Computed values

clean (111) surface of copper, bis(ethylcyclopentadienyl)ruthenium adsorbed on a full inhibitor layer of pyridine (bound by pyridine → C5H4N* + ½ H2; 4.7 per nm²), 1.48 nm² supercell by r²SCAN+rVV10 (remark: not checked against measurements) => molecular adsorption energy (negative if bound) -0.63 eV
amorphous Al2O3 with 7.2 OH/nm², H2 adsorbed on a full inhibitor layer of methanethiol (bound by MeSH + OH* → CH3S* + H2O; 4.5 per nm²), 1.11 nm² supercell by r²SCAN+rVV10 (remark: this method missed its lab check on layers' densities and losses; one patch of a glass that a learned potential made; the slab has a lower form) => molecular adsorption energy (negative if bound) -0.09 eV
a-Si3N4 with 4.3 NH2/nm² and 4.3 NH/nm², H2 adsorbed on a full inhibitor layer of benzotriazole (bound by benzotriazole + NH2* → C6H4N3* + NH3; 3.4 per nm²), 1.16 nm² supercell by optB88-vdW//r²SCAN+rVV10 (remark: r2SCAN+rVV10 missed its lab check on layers' densities and losses; one patch of a glass that a learned potential made; the slab has a lower form) => molecular adsorption energy (negative if bound) -0.19 eV
clean C54-TiSi2(001), HfCl4 adsorbed on a full inhibitor layer of trimethoxy(propyl)silane (bound by Si(nPr)(OMe)3 → SiC5H13O2* + CH3O*; 1.3 per nm²), less one molecule per cell,, 1.57 nm² supercell by rev-vdW-DF2//r²SCAN+rVV10 (remark: not checked against measurements; the slab has a lower form) => molecular adsorption energy (negative if bound) -3.65 eV
methylated amorphous SiO2 (a model of SiOCH), with 2.8 Si-CH3 and 1.4 OH per nm², MoCl5 adsorbed on a full inhibitor layer of butylphosphonic acid (bound by BuPO3H2 + OH* → PC4H10O3* + H2O; 0.7 per nm²), 1.45 nm² cell by r²SCAN+rVV10 (remark: not checked against measurements; one patch of a glass that a learned potential made; the slab may have a lower form) => molecular adsorption energy (negative if bound) -1.42 eV
bare Ru(0001), trichloro(cyclopentadienyl)hafnium adsorbed on a full inhibitor layer of aniline (bound by aniline → C6H6N* + ½ H2; 1.9 per nm²), 1.57 nm² cell by r²SCAN+rVV10 (remark: not checked against measurements) => molecular adsorption energy (negative if bound) -2.57 eV
clean (110) surface of tungsten, Si2Cl6 adsorbed on a full inhibitor layer of (dimethylamino)trimethylsilane (bound by SiMe3(NMe2) → SiC5H14N* + ½ H2; 2.0 per nm²), 1.48 nm² supercell by r²SCAN+rVV10 (remark: not checked against measurements; it binds more strongly between the inhibitors) => molecular adsorption energy (negative if bound) -0.47 eV
clean (100)-oriented TiN surface, bis(ethylcyclopentadienyl)ruthenium adsorbed on a full inhibitor layer of methanethiol (bound by MeSH → CH3S* + ½ H2; 6.2 per nm²), less one molecule per cell,, 1.78 nm² supercell by rev-vdW-DF2//r²SCAN+rVV10 (remark: not checked against measurements) => molecular adsorption energy (negative if bound) -0.59 eV
amorphous TiO2 with 4.1 OH/nm², HfCl4 adsorbed on a full inhibitor layer of ethanol (bound by EtOH + OH* → C2H5O* + H2O; 4.1 per nm²), 1.46 nm² supercell by ωB97M-V//r²SCAN+rVV10 (remark: not checked against measurements; includes a rearrangement of the surface; one patch of a glass that a learned potential made) => molecular adsorption energy (negative if bound) -2.01 eV
amorphous HfO2 with 6.7 OH per nm², bis(ethylcyclopentadienyl)ruthenium adsorbed, 1.19 nm² cell by r²SCAN+rVV10 (remark: not checked against measurements; crowded by its periodic images; one patch of a glass that a learned potential made) => molecular adsorption energy (negative if bound) -1.40 eV
clean (110) surface of molybdenum, MoCl5 adsorbed on a full inhibitor layer of (dimethylamino)trimethylsilane (bound by SiMe3(NMe2) → SiC5H14N* + ½ H2; 2.0 per nm²), 1.54 nm² supercell by optB88-vdW//r²SCAN+rVV10 (remark: not checked against measurements; the inhibitors move aside, over an unknown barrier) => molecular adsorption energy (negative if bound) -3.14 eV
model native oxide of W: a-WO3, 4.1 OH nm⁻², tetrakis(ethylmethylamido)hafnium adsorbed, 1.46 nm² supercell by HSE06-D3(BJ)//r²SCAN+rVV10 (remark: not checked against measurements; one patch of a glass that a learned potential made) => molecular adsorption energy (negative if bound) -1.82 eV